Compound, Case, Theory, Result
gas-phase reaction InF₃ + H₂O₂ → In(OOH)F₂ + HF, -, ωB97X-D3(BJ), "reacting In-F bond length in reactant 1 1.92 Å; first-reactant Mayer bond order for the In–F bond that undergoes reaction 0.91; Hirshfeld partial charge on the In atom of the first reactant 0.99 e; bond distance d(H–O) (reactant 2, reacting bond) 0.97 Å; Mayer bond order (MBO) of the reactive H–O bond in the second reactant 0.98"
"post-reactive complex for GaF₃ + In(CH₃)₃ → Ga(CH₃)F₂ + In(CH₃)₂F (ligand exchange, gas phase)", in the singlet electronic state, ωB97X-D3(BJ), r_In–F (bond formed during the reaction) 2.20 Å; indium-fluorine bond order from Mayer analysis for the bond that the reaction forms 0.29
reactant-complex minimum on the gas-phase potential energy surface for the protolysis InF₃ + (CH₃)₃CNH₂ → In((CH₃)₃CNH)F₂ + HF, in the singlet electronic state, ωB97X-D3(BJ), In–F separation for the bond that undergoes scission in the reaction 1.96 Å; In-F Mayer bond order (bond broken by the reaction) 0.82; H–N separation for the bond that undergoes scission in the reaction 1.02 Å; H-N Mayer bond order (bond broken by the reaction) 0.95; r_In–N (bond formed during the reaction) 2.23 Å; indium-nitrogen bond order from Mayer analysis for the bond that the reaction forms 0.46